Calculations on the Ir adatom on I/Ir(111) at a precoverage of 3.9 I per nm² (1.03 nm² surface supercell) with rev-vdW-DF2 (remark: this method missed its lab check on clean surfaces) yield a formation energy referenced to solid Ir of 1.55 eV and an adsorption energy difference from the bare surface (positive if weaker) of -0.28 eV.
Calculations on Ti(NH)F₃ on the mixed nitrogen/titanium-terminated TiN (100) surface with RPBE//rev-vdW-DF2 (remark: the same calculation in rev-vdW-DF2 missed its lab check) yield a ΔE_f [Ti(s), HF(g), NH₃(g), H₂(g) reference] of -5.84 eV.
Calculations on F_O in a-In₂O₃ (site-averaged, Fermi level at the conduction band minimum (n-type limit), ½F₂ and ½O₂ references) with HISS (remark: a learned potential made the glass; not checked against measurements; the sites that gave a value needn't be typical; some sites trap no further electrons; some of its traps are shallow in r2SCAN, and may ionise in a larger cell) yield a formation energy in charge state -1 of 0.78 eV.
Calculations on MoO(OH) adsorbed on Mo(321) with rev-vdW-DF2 (remark: this method missed its lab check) yield an energy of formation from Mo(s), H₂O(g) and H₂(g) of -2.82 eV.
With HSE06 (relaxed in HSE06), we obtain for interstitial F in amorphous In-Zn oxide (In:Zn = 1:2) (at a site where it rests at charge -1 as a fluoride ion, with F bonded to Zn at 2.00 Å, Zn at 2.35 Å, Zn at 2.36 Å, Fermi level at the conduction band minimum, against ½F2) (remark: a learned potential made the glass; not checked against measurements; one site in one model) a formation energy in charge state -1 of -3.18 eV.
With optB88-vdW//rev-vdW-DF2, we obtain for the SiCl₂I adsorbate on (021)-oriented C49 TiSi₂ terminated by its Si plane (lattice constants a < c < b) (remark: the same calculation in rev-vdW-DF2 missed its lab check; the surface itself rearranges; a bond is so stretched that an adsorbate may be little more than its pieces; some starts fell apart, so it may be short-lived) a formation energy ΔE_f with respect to gaseous HCl, SiH₄, HI and H₂ of -3.34 eV.
With r2SCAN+rVV10//rev-vdW-DF2, we obtain for H adatom on Ru(0001) already carrying 15.7 Si atoms/nm² (1.59 nm² surface supercell) (remark: the same calculation in rev-vdW-DF2 missed its lab check on clean surfaces; the search may have missed a lower arrangement of the layer) a H₂(g)-referenced formation energy of -0.51 eV.
Calculations on molecular N₂ at an interstitial site in a-InGaZnO₄ with a reduced density of 4.75 g/cm³ (E_F = E_C, N₂ gas reference, site bordering a void, molecular N₂ for q = 0, one N without metal bonds, the other with N–Zn bond length 2.39 Å) with r2SCAN (remark: a learned potential made the glass; not checked against measurements; without dispersion; one site in one model) yield a formation energy in charge state 0 of -0.22 eV.